Simulation summary

Within rVV10, As3PS6 (Pm) is found to have a compression modulus of 28 GPa.
Within DFT (PBEsol), Ba1 C4 N4 Pb1 S4 (#5) is found to have a compression modulus of 23 GPa.
La1 N1 Rh1 Si1 (#129) was studied in HSE06 hybrid DFT, where its compression modulus equals 162 GPa.
Within PET-OMAD-S (machine-learned potential), Pt1 Rh3 (#65) is found to have a compression modulus of 298 GPa.